Simulation summary

wz-GaN:Zn,Ta with 33.3% Zn and 16.7% Ta as percentages of all cation sites, fully relaxed, single Ga24Zn16Ta8N48 SQS, single domain by r2SCAN+rVV10 (remark: not checked against measurements) -> piezoelectric stress coefficient e33 1.41 C/m2, piezoelectric stress coefficient e31 -0.42 C/m2, piezoelectric stress coefficient e15 -0.19 C/m2, piezoelectric modulus e31,f of a laterally clamped film -1.02 C/m2
polar orthorhombic Hf0.5Zr0.5O2 (space group 29) with cation-site Gd at 6.25% and compensating O vacancies on 1.56% of the O sublattice, biaxially strained (-3%) (001) film, one Hf15Zr15Gd2O63 special quasi-random supercell, monodomain state, direction 1 the long axis and direction 3 the polar axis, with P measured from fluorite by GGA-PBEsol (remark: not checked against measurements; functionals disagree widely) -> piezoelectric stress coefficient e33 -0.66 C/m2